Simulation summary

At the rev-vdW-DF2 level, a neutral vacancy on the antimony sublattice (site 3 of 4) in monoclinic Sb₄SSe₃Te₂ in Cm (30-atom supercell, referenced to the pure elements) shows a formation energy of 2.1 eV.

According to EAM (force field), cubic TiTa₆W in Pm3̄ has a mean atomic volume of 18 Å³ per atom.

At the r²SCAN+D3(BJ) level, rhombohedral Ga₂SeS in R3m shows a calculated band gap Eg of 1.7 eV.

According to HSE06, the (110) orthorhombic Cu₂CdSiS₂Se₂ surface in Fmm2 (8.3 Å slab) has a calculated band gap Eg of 1.2 eV.

At the r²SCAN level, the (110) surface of Y5Ir4Ni in P4/mmm (4.7 Å film) shows a specific surface energy of 1.2 J/m^2.

According to LDA, chlorine incorporated on the boron sublattice in tetragonal BaIr₂B₂ in I4/mmm (1/10 substitution) (remark: doubtful: it includes the strain energy of another functional's geometry) has a substitution energy E_sub of 0.0 eV.

According to vdW-DF-cx, a neutral vacancy on the scandium sublattice (site 3 of 3) in tetragonal Sc₆InAlN₈ in P4̄2m (32 atoms per supercell) has a calculated maximum bandgap in the neighbourhood of the Fermi energy of 1.947 eV and a calculated E_gap (HOMO-LUMO) of 0.000 eV.

According to r²SCAN, the (101̄0) hexagonal Y₃RhGa₃Si₂ surface in P6̄2m (11.8 Å slab) has a vacuum work function of 3.1 eV.

At the r²SCAN level, tin incorporated on the antimony sublattice (site 2 of 2) in triclinic Y₆As₂Sb₃Bi in P1̄ (1/12 substitution) shows a lattice parameter a of 4.302 Å, a unit-cell parameter b of 8.656 Å, a length of lattice vector c of 9.644 Å, an average of the 6 shortest interatomic distances from the doping site of 3.099 Å and a change in cell volume per atom of 0.012 %.

According to r²SCAN, the (112̄0) trigonal HfWN surface in P3m1 (7.8 Å slab) has a vacuum work function of 3.3 eV.

According to r²SCAN+SOC, tetragonal Sc₅SnBi₄ in I4/m (remark: doubtful: it includes the strain energy of another functional's geometry) has an E_form of -0.8 eV atom⁻¹.

At the LDA+U level, scandium incorporated on the calcium sublattice in rhombohedral SrCa₂Mg₉ in R3̄m (1/8 substitution) shows an average DOS within approximately ±0.4 eV of the Fermi level of 0.664 states/eV per atom.

According to r²SCAN, a (100) slab of HfVGa (approximately 9 Å thick, indexed in the ordered unit cell, with Si on the outermost Ga sites) (remark: doubtful) has a net magnetic moment μ of 0.3 μB per atom.

At the HSE06 level, the (100) surface of LaPd2Sn2 in C2/m (8.4 Å film) shows an average DOS within approximately ±0.2 eV of the Fermi level of 0.633 states/eV per atom.

According to MS-PBEl, a neutral vacancy on the titanium sublattice (next to 2 Ge, 8 Si and 4 Ti) in monoclinic Ti₃VGeSi₇ in P2 (36 atoms per supercell) has an average DOS within approximately ±0.4 eV of the Fermi level of 0.399 states/eV per atom.

At the PBEsol level, a neutral vacancy on the aluminum sublattice (site 4 of 5) in trigonal ScAl₅N₆ in P3m1 (48-atom supercell, referenced to the pure elements) (remark: doubtful) shows a formation energy of 9.1 eV.

At the PBEsol level, the (110) tetragonal ScPd₅Zn₄ surface in P4/mmm (9.0 Å slab) shows a vacuum work function of 4.5 eV.

According to PBEsol, chalcopyrite ZnSiSb₂ has an E_form of 0.1 eV atom⁻¹.

According to r²SCAN, a neutral vacancy on the ruthenium sublattice in tetragonal MgSc₂Ru₄Al in P4/mmm (32 atoms per supercell) has an average outward displacement of the defect's nearest neighbors of 0.014 Å and a maximum displacement of a host atom from its unrelaxed position of 0.096 Å.

According to HSE06, a neutral carbon interstitial in tetragonal La₂Zn₅Al₃ in P4̄m2 (30-atom supercell, referenced to the pure elements) (remark: doubtful: it includes the strain energy of another functional's geometry) has a formation energy of 1.6 eV.

At the MS2 level, Ga2Al2S2TeSe3 in P1 (remark: doubtful: it includes the strain energy of another functional's geometry) shows an E_form of -0.8 eV atom⁻¹.

At the GLLB-SC level, cubic Sr₄TeS₃ in Pm3̄m shows a hole conductivity effective mass (directional harmonic mean) of 0.509 m_e.

According to SevenNet-l3i5 (machine-learned potential), Ge substituting for Sn (site 2 of 3) in Ca2AgZn3Sn4 in C222 (1 in 12) has a substitution energy E_sub of 0.0 eV.

At the r²SCANh level, triclinic In₄Al₇GeP₁₂ in P1 (widely separated impurity pair) shows a calculated maximum bandgap in the neighbourhood of the Fermi energy of 1.241 eV and a calculated E_gap (HOMO-LUMO) of 0.748 eV.